## bare (0001) face of ruthenium, reaction SiH2(NEt2)2 → SiH(NEt2)2* + H* (SiH2(NEt2)2 = bis(diethylamino)silane) at a full inhibitor layer of (dimethylamino)trimethylsilane (bound by SiMe3(NMe2) → SiC5H14N* + ½ H2; 1.9 per nm²), less one molecule per cell,, slab cell with a surface area of 1.57 nm²
r2SCAN+rVV10 results
remark: the inhibitors move aside, over an unknown barrier
Bader charge of the reacting Ru atom at the transition state: -0.31 e
Bader charge of the reacting Si atom at the transition state: 2.24 e
Bader charge of the reacting H atom at the transition state: -0.22 e